Formula & Case & Method & Remark & Oxygen 1s ionisation energy referred to the adsorbate-free surface's vacuum level after calibration against a single measured line [eV] & ΔEB(O 1s) relative to the substrate line [eV] & Initial-state contribution to the O 1s core-level shift relative to the substrate peak [eV] & Core-hole screening contribution to the O 1s BE shift relative to the substrate signal [eV] \\
\hline
trimethylsilylated α-cristobalite SiO2(101) (2.4 OSiMe3/nm², 2.4 OH/nm²) & O atom (in a molecule with no bond to the surface; bonded to H and C; accepting an H bond from O, donating an H bond to O) of intact adsorbed EtOH, adsorption density 0.61 nm⁻² & r2SCAN ΔSCF on r2SCAN+rVV10 geometries & its lab check passed, but had no case like this; one of several forms of this termination & 537.55 & 0.28 & 0.07 & 0.21 \\